vdW-DF2 gives NH₂ over a complete fcc-hollow H adlayer on Ru(0001) (intact molecule, surface coverage 0.99 nm^-2) (remark: at best metastable, as a reacted form is lower in r2SCAN+rVV10; a bond of the surface opens) a minimum N-Ru distance between adsorbate N and surface Ru of 2.16 Å.